{"formula": "disordered RuO2 layer on Ru(0001), with 3.8 OH per nm² (a model of ruthenium's native oxide)", "case": "reaction O-H* + Mo(NtBu)2(NMe2)2 → O-Mo(NtBu)2(NMe2)* + HNMe2 (Mo(NtBu)2(NMe2)2 = bis(tert-butylimido)bis(dimethylamido)molybdenum), 1.57 nm² cell, gas at 10 Pa", "xc": "transition-state theory on r²SCAN+rVV10", "remark": "this method missed its lab check on sticking probabilities; a lower path may exist; one patch of a glass that a learned potential made", "common logarithm of the rate coefficient for the reverse process (per second) at 250 °C": 10.2, "log10 γ (γ = reaction probability per collision) at 250 °C": 0.0}
{"formula": "bare TiN(100) slab", "case": "reaction MoO2Cl2 → MoO2Cl* + Cl* at a full inhibitor layer of 1,2-ethanedithiol (bound by ethanedithiol → C2H5S2* + ½ H2; 3.4 per nm²), less one molecule per cell,, 1.78 nm² cell, gas at 10 Pa", "xc": "transition-state theory on r²SCAN+rVV10", "remark": "not checked against measurements; an unconfirmed saddle; other bonds change too; the reference layer relaxed to a lower form; with estimated vibrations", "common logarithm of the rate coefficient for the reverse process (per second) at 400 °C": 2.2}
{"formula": "amorphous InGaZnO4 with 6.9 OH per 100 Å² of surface", "case": "reaction O-H* + Hf(OtBu)4 → O-Hf(OtBu)3* + tBuOH (Hf(OtBu)4 = tetrakis(tert-butoxo)hafnium), 2.33 nm² cell, gas at 10 Pa", "xc": "transition-state theory on ωB97M-V//r²SCAN+rVV10", "remark": "r2SCAN+rVV10 missed its lab check on sticking probabilities; one patch of a glass that a learned potential made; the slab has a lower form", "common logarithm of the rate coefficient for the reverse process (per second) at 250 °C": 11.9, "log10 γ (γ = reaction probability per collision) at 250 °C": 0.0}
{"formula": "bare NiSi(010) slab cut from the Pnma cell with b as its shortest edge", "case": "reaction Ru(dmbd)(CO)3 → Ru(dmbd)(CO)2* + CO* (Ru(dmbd)(CO)3 = tricarbonyl(2,3-dimethylbutadiene)ruthenium), 1.13 nm² cell, gas at 10 Pa", "xc": "transition-state theory on r²SCAN+rVV10", "remark": "this method missed its lab check on sticking probabilities; a lower, reacted state exists; the slab has a lower form", "common logarithm of the rate coefficient for the reverse process (per second) at 250 °C": 5.6}
{"formula": "bare amorphous HfO2", "case": "reaction HfCp(NMe2)3 → Hf(C5H5)(NMe2)2* + NMe2* (HfCp(NMe2)3 = (cyclopentadienyl)tris(dimethylamido)hafnium), 1.19 nm² cell, gas at 10 Pa", "xc": "transition-state theory on HSE06-D3(BJ)//r²SCAN+rVV10", "remark": "r2SCAN+rVV10 missed its lab check on sticking probabilities; one patch of a glass that a learned potential made", "common logarithm of the rate coefficient for the reverse process (per second) at 250 °C": -0.8, "log10 γ (γ = reaction probability per collision) at 250 °C": 0.0}
{"formula": "bare Cu(111) slab", "case": "reaction C8H17S* + H2 → OctSH + H* at a full inhibitor layer of 1-octanethiol (bound by OctSH → C8H17S* + ½ H2; 6.1 per nm²), 1.48 nm² cell, gas at 10 Pa", "xc": "transition-state theory on rev-vdW-DF2//r²SCAN+rVV10", "remark": "r2SCAN+rVV10 missed its lab check on layers' densities and losses; a higher saddle may lie on the way", "common logarithm of the rate coefficient for the reverse process (per second) at 250 °C": 10.3, "log10 γ (γ = reaction probability per collision) at 250 °C": -15.3}
{"formula": "amorphous Si3N4 with 4.3 × 10¹⁴ F/cm² and 4.3 × 10¹⁴ NH/cm²", "case": "reaction N-H* + Ru(EtCp)2 → N-Ru(EtCp)* + EtCpH (Ru(EtCp)2 = bis(ethylcyclopentadienyl)ruthenium), 1.16 nm² cell, gas at 10 Pa", "xc": "transition-state theory on HSE06-D3(BJ)//r²SCAN+rVV10", "remark": "r2SCAN+rVV10 missed its lab check on sticking probabilities; its edge-sharing tetrahedra may be unusually reactive; one patch of a glass that a learned potential made; the slab has a lower form", "common logarithm of the rate coefficient for the reverse process (per second) at 250 °C": 5.3}
{"formula": "bare W(110)", "case": "reaction C8H17S* → C8H17* + S* at a full inhibitor layer of 1-octanethiol (bound by OctSH → C8H17S* + ½ H2; 6.1 per nm²), 1.48 nm² cell", "xc": "transition-state theory on optB88-vdW//r²SCAN+rVV10", "remark": "r2SCAN+rVV10 missed its lab check on layers' densities and losses; the products may lie far above their lowest places; with estimated vibrations", "common logarithm of the rate coefficient for the reverse process (per second) at 250 °C": 9.4}
{"formula": "a-Al2O3 with 7.2 F/nm²", "case": "reaction F* + MoCl5 → Cl* + MoFCl4, 1.11 nm² cell, gas at 10 Pa", "xc": "transition-state theory on HSE06-D3(BJ)//r²SCAN+rVV10", "remark": "r2SCAN+rVV10 missed its lab check on sticking probabilities; one patch of a glass that a learned potential made; other bonds change too; the slab has a lower form; with estimated vibrations", "common logarithm of the rate coefficient for the reverse process (per second) at 250 °C": 10.1}
{"formula": "bare Pt(111)", "case": "reaction MoO2Cl2 → MoO2Cl* + Cl* at a full inhibitor layer of pyridine (bound by pyridine → C5H4N* + ½ H2; 4.2 per nm²), 1.67 nm² cell, gas at 10 Pa", "xc": "transition-state theory on r²SCAN+rVV10", "remark": "not checked against measurements; from a constrained structure, not a true saddle; the inhibitors move aside, over an unknown barrier; the top may be a constrained point on the way into the layer; with estimated vibrations", "common logarithm of the rate coefficient for the reverse process (per second) at 400 °C": 9.8}
{"formula": "amorphous SiO2 with 4.1 OH per nm²", "case": "reaction O-H* + Ru(acac)2(CO)2 → O-Ru(acac)(CO)2* + Hacac (Ru(acac)2(CO)2 = bis(acetylacetonato)dicarbonylruthenium) at a full inhibitor layer of (dimethylamino)trimethylsilane (bound by SiMe3(NMe2) + H* → SiC3H9* + C2H7N; 2.8 per nm²), less one molecule per cell,, 1.45 nm² cell, gas at 10 Pa", "xc": "transition-state theory on r²SCAN+rVV10", "remark": "not checked against measurements; from a constrained structure, not a true saddle; one patch of a glass that a learned potential made; the slab has a lower form; the top may be a constrained point on the way into the layer; with estimated vibrations", "common logarithm of the rate coefficient for the reverse process (per second) at 250 °C": 10.7, "log10 γ (γ = reaction probability per collision) at 250 °C": -10.7}
{"formula": "(0001) surface of ruthenium with all fcc hollow sites occupied by hydrogen atoms", "case": "reaction Hf(MeCp)2Me(OMe) → C14H19HfO* + H* (by C-H scission; Hf(MeCp)2Me(OMe) = methoxo(methyl)bis(methylcyclopentadienyl)hafnium), 1.01 nm² cell, gas at 10 Pa", "xc": "transition-state theory on rev-vdW-DF2//r²SCAN+rVV10", "remark": "this method missed its lab check on sticking probabilities; another reaction may be faster", "common logarithm of the rate coefficient for the reverse process (per second) at 250 °C": 10.3, "log10 γ (γ = reaction probability per collision) at 250 °C": -13.7}
{"formula": "clean CoSi2(111) terminated by a Si-Co-Si trilayer", "case": "reaction C5H14NSi* → CH3* + C4H11NSi* at a full inhibitor layer of (dimethylamino)trimethylsilane (bound by SiMe3(NMe2) → SiC5H14N* + H*; 2.7 per nm²), 1.10 nm² cell", "xc": "transition-state theory on optB88-vdW//r²SCAN+rVV10", "remark": "r2SCAN+rVV10 missed its lab check on layers' densities and losses; the products may lie far above their lowest places; with estimated vibrations", "common logarithm of the rate coefficient for the reverse process (per second) at 250 °C": -7.6}
{"formula": "bare Mo(110) slab", "case": "reaction C4H10N* → C4H9* + HN* at a full inhibitor layer of butylamine (bound by BuNH2 → C4H10N* + ½ H2; 5.9 per nm²), 1.54 nm² cell", "xc": "transition-state theory on r²SCAN+rVV10", "remark": "this method missed its lab check on layers' densities and losses; the products may lie far above their lowest places; the top and products are at different molecules of the layer; with estimated vibrations", "common logarithm of the rate coefficient for the reverse process (per second) at 250 °C": -5.8}
{"formula": "GaN(0001) with every outermost Ga atom capped, 75% by OH and 25% by H2O", "case": "reaction O-H* + MoO2Cl2 → O-MoO2Cl* + HCl, 1.05 nm² cell, gas at 10 Pa", "xc": "transition-state theory on rev-vdW-DF2//r²SCAN+rVV10", "remark": "this method missed its lab check on sticking probabilities; a lower path may exist; other bonds change too; the polar slab has an unscreened field; the slab has a lower form", "common logarithm of the rate coefficient for the reverse process (per second) at 250 °C": 10.6, "log10 γ (γ = reaction probability per collision) at 250 °C": -5.2}
{"formula": "bare C54-TiSi2(001) slab", "case": "reaction Ru(EtCp)(dmpd) → Ru(EtCp)* + dmpd* (Ru(EtCp)(dmpd) = (2,4-dimethylpentadienyl)(ethylcyclopentadienyl)ruthenium), 1.57 nm² cell, gas at 10 Pa", "xc": "transition-state theory on rev-vdW-DF2//r²SCAN+rVV10", "remark": "this method missed its lab check on sticking probabilities; a higher saddle may lie on the way; the saddle may be that of another motion; the slab has a lower form", "common logarithm of the rate coefficient for the reverse process (per second) at 250 °C": 2.6, "log10 γ (γ = reaction probability per collision) at 250 °C": 0.0}
{"formula": "bare cubic TaN(100), distorted", "case": "reaction HfCpCl3 → C5H4Cl3Hf* + H* (by C-H scission, on the surface's metal atoms; HfCpCl3 = trichloro(cyclopentadienyl)hafnium), 1.54 nm² cell, gas at 10 Pa", "xc": "transition-state theory on optB88-vdW//r²SCAN+rVV10", "remark": "r2SCAN+rVV10 missed its lab check on sticking probabilities; a structure isn't fully relaxed; its electronic state is in doubt; the ideal slab's distortion is peculiar to this cell; with estimated vibrations", "common logarithm of the rate coefficient for the reverse process (per second) at 250 °C": -2.1, "log10 γ (γ = reaction probability per collision) at 250 °C": 0.0}
{"formula": "amorphous Ta2O5 with 4.7 OH per 100 Å² of surface", "case": "reaction O-H* + Ru(cymene)(chd) → O-Ru(cymene)(chd·H)* (Ru(cymene)(chd) = (1,3-cyclohexadiene)(p-cymene)ruthenium), 1.27 nm² cell, gas at 10 Pa", "xc": "transition-state theory on HSE06-D3(BJ)//r²SCAN+rVV10", "remark": "r2SCAN+rVV10 missed its lab check on sticking probabilities; a lower path may exist; one patch of a glass that a learned potential made; other bonds change too; the slab has a lower form", "common logarithm of the rate coefficient for the reverse process (per second) at 250 °C": 9.8}
{"formula": "Cu2O(100) with 5.6 bridging OH per nm² (a model of copper's native oxide), carrying the product of O-H* + CoCp2 → O-Co(C5H5)* + CpH", "case": "reaction Co(C5H5)* + H2 → CoH(C5H5)* + H* (with that H on an atom that held the fragment), 1.43 nm² cell, gas at 10 Pa", "xc": "transition-state theory on HSE06-D3(BJ)//r²SCAN+rVV10", "remark": "not checked against measurements; a spin crossing wasn't calculated; the precursor's own reaction is doubtful", "common logarithm of the rate coefficient for the reverse process (per second) at 250 °C": 1.9}
{"formula": "amorphous MoO3 with 4.1 × 10¹⁴ OH/cm² (model of Mo native oxide)", "case": "reaction Ru(tmm)(CO)3 → Ru(tmm)(CO)2* + CO (Ru(tmm)(CO)3 = tricarbonyl(trimethylenemethane)ruthenium) at a full inhibitor layer of (dimethylamino)trimethylsilane (bound by SiMe3(NMe2) + H* → SiC3H9* + C2H7N; 2.7 per nm²), 1.46 nm² cell, gas at 10 Pa", "xc": "transition-state theory on HSE06-D3(BJ)//r²SCAN+rVV10", "remark": "not checked against measurements; one patch of a glass that a learned potential made; with estimated vibrations", "common logarithm of the rate coefficient for the reverse process (per second) at 250 °C": 9.8, "log10 of the first-order rate constant for desorption of the gaseous product in s⁻¹ at 250 °C": 13.0, "log10 γ (γ = reaction probability per collision) at 250 °C": -18.9}
{"formula": "OH-terminated wz-CoO(0001), 5.7 bridge-bonded OH per nm², a model for cobalt's native oxide", "case": "reaction SiMe2(NMe2)2 → SiMe2(NMe2)* + NMe2* (SiMe2(NMe2)2 = bis(dimethylamino)dimethylsilane), 1.40 nm² cell, gas at 10 Pa", "xc": "transition-state theory on r²SCAN+rVV10", "remark": "this method missed its lab check on sticking probabilities", "common logarithm of the rate coefficient for the reverse process (per second) at 250 °C": 0.6}